Compound, Space group, Case, Method, Remark, Average lateral strain [%]
GaAlN2, "P3m1, No. 156", +2% [1-100] uniaxial strain, PBE, -, -0.457
GaB3As2Sb2, "P3m1, No. 156", +1.6% [0001] uniaxial strain, PBEsol, -, -0.184
Pt3Cd3Ga2, "Pmm2, No. 25", -0.8% [001] uniaxial strain, PBE, -, 0.264
In3Ga4AlSe8, "P3m1, No. 156", +1% [1-100] uniaxial strain, PBE+D3(BJ), -, -0.250
Sn5S2Se3, "R-3m, No. 166", -1% [100] uniaxial strain, PBE, -, 0.311
10H-SiC, P3m1, -3.6% uniaxial strain along [0001], PBEsol, -, 0.420
ScCd4, "I4/m, No. 87", -3% [001] uniaxial strain, PBEsol, -, 1.101
Ta3W3N4, "P4mm, No. 99", +1% [110] uniaxial strain, r2SCAN, -, -0.237
Ru2Ni2CuAl5, "P2/m, No. 10", +1.2% [001] uniaxial strain, PBEsol, doubtful, -0.330
hexagonal close-packed Rh, -, +1% [0001] uniaxial strain, PBE, -, -0.312
delta′-NbN, -, +1.6% [0001] uniaxial strain, PBEsol, -, -0.331
Nb2Co3Ag, "R-3m, No. 166", -1% [1-100] uniaxial strain, PBE, -, 0.363